DFT results

formula & space group & case & theory & remark & result \\
\hline
Fr2AgBiBr2Cl4 & I4/mmm & - & HISS & - & calculated smallest valence-to-conduction band gap at the same k-point 4.083 eV \\
RbAg3Se2 & P-3m1 & - & r2SCAN+D3(BJ) & - & calculated smallest valence-to-conduction band gap at the same k-point 2.312 eV \\
In2GeO & R-3m & - & MACE-MPA-0 (machine-learned potential) & - & VRH shear modulus G 13.69 GPa; Young's modulus E in the Hill approximation 37.91 GPa; C11 92.87 GPa; C12 54.28 GPa; C13 38.15 GPa; C33 63.77 GPa \\
RbH2I & Pmmn & - & DFT (r2SCAN) & doubtful: two programs disagree under PBEsol & lowest optical phonon frequency at Γ (imaginary shown as negative) -143.3 cm-1 \\
BaPbHf2O6 & Imm2 & - & DFT (PBEsol) & - & calculated smallest valence-to-conduction band gap at the same k-point 3.841 eV \\
BaMgO2 & P3_121 & - & DFT (r2SCAN) & without LO-TO splitting & highest-frequency Γ mode without LO–TO splitting 637 cm-1 \\
Ga2TaNbO8 & Cm & - & r2SCAN+D3(BJ) & doubtful & orientationally averaged effective hole mass (harmonic average) 2.560 m₀ \\
NbSi4C5 & I-4 & - & DFT (PBEsol) & - & formation energy from the elements 0.01 eV atom⁻¹ \\
AgAuSn & F-43m & - & DFT (PBEsol) & - & calculated band gap 0.00 eV \\
TiIrRhIn & I-4m2 & -1% (001) biaxial strain & hybrid DFT (HSE06) & - & density of states within about 0.2 eV of the Fermi energy 0.232 states/eV per atom; average Fermi velocity 8.113 10⁵ m/s; E_strain 3.030 meV/atom; mean in-plane normal stress in the tension-positive convention -3.146 GPa \\
As5P3 & P1 & - & PBEsol+D3(BJ) & doubtful: it includes the strain energy of another functional's geometry & formation energy from the elements 0.13 eV atom⁻¹ \\
ScTiZn & P4/nmm & - & PET-OMAD-S (machine-learned potential) & - & C44 66.90 GPa; Poisson's ratio (Hill) 0.291; polycrystalline longitudinal sound velocity 5.220 km s⁻¹; polycrystalline transverse sound velocity 2.835 km s⁻¹; Debye temperature derived from elastic moduli 360.9 K \\
Sc3Cu2Zn & P4/mmm & - & DFT (PBEsol) & - & C33 133.9 GPa; C44 60.09 GPa; Poisson's ratio (Hill) 0.284; polycrystalline longitudinal sound velocity 5.404 km s⁻¹; polycrystalline transverse sound velocity 2.967 km s⁻¹; Debye temperature derived from elastic moduli 382.9 K \\
CoPt4 & I4/m & - & HSEsol & - & volume 14.4 Å³/atom \\
AgLiHgSiS4 & I-4 & - & hybrid DFT (HSE06) & - & volume 21.6 Å³/atom \\
ScAu2NiB & P4/mmm & - & DFT-LDA & doubtful: it includes the strain energy of another functional's geometry & formation energy from the elements -0.18 eV atom⁻¹ \\
PtPd6Ag & Fm-3m & - & DFT (PBEsol) & - & Poisson's ratio (Hill) 0.366; polycrystalline longitudinal sound velocity 4.635 km s⁻¹; polycrystalline transverse sound velocity 2.130 km s⁻¹; Debye temperature derived from elastic moduli 291.1 K \\
SnGe4Si & Imm2 & - & MACE-MPA-0 (machine-learned potential) & without LO-TO splitting & highest-frequency Γ mode without LO–TO splitting 329 cm-1 \\
Y3PtNi2 & P4/mmm & - & DFT (PBEsol) & - & density of states within about 0.2 eV of the Fermi energy 0.634 states/eV per atom; VRH shear modulus G 38.80 GPa; Young's modulus E in the Hill approximation 103.3 GPa; C11 161.3 GPa; C12 69.83 GPa; C13 72.54 GPa \\
ordered Sr0.75Ca0.25F2 & I4/mmm & - & DFT (PBEsol) & - & formation energy from the elements -3.95 eV atom⁻¹ \\
CdHg2Mg2Te5 & R3m & - & DFT (r2SCAN) & - & ρ 5.730 g/cc; average nearest-neighbour interatomic distance 2.822 Å; a 4.619 Å; lattice parameter c 56.47 Å; mean distance between the magnesium site and the 4 closest atoms 2.809 Å \\
Al5P2AsBi2 & C2 & - & DFT (PBEsol) & - & polycrystalline transverse sound velocity 2.708 km s⁻¹; Debye temperature derived from elastic moduli 307.6 K \\
Mg2ScAl3O8 & R-3m & - & DFT (PBEsol) & doubtful & orientationally averaged effective hole mass (harmonic average) 1.829 m₀ \\
Ni2Co3Pd & P-6m2 & -1.5% biaxial strain in the (11-20) plane & EAM (force field) & - & E_strain 4.010 meV/atom; mean in-plane normal stress in the tension-positive convention -3.530 GPa \\